First-principles data

## MnCr₂V (110) surface (F4̄3m), thickness t = 8.0 Å
rMS-RPBEl results
remark: doubtful: the run may have ended in a false, metastable or unconverged electronic or spin state
magnetization M: 1.12 μB per atom

## Co3Rh2PtNi2 (Cm)
r2SCAN results
magnetization M: 1.22 μB per atom

## RbCeSe2 (R-3m)
PBEsol results
magnetization M: 0.25 μB per atom

## clinopyroxene FeCaGe₂O₆ (001) surface, thickness t = 10.4 Å
HSE06 results
magnetization M: 0.40 μB per atom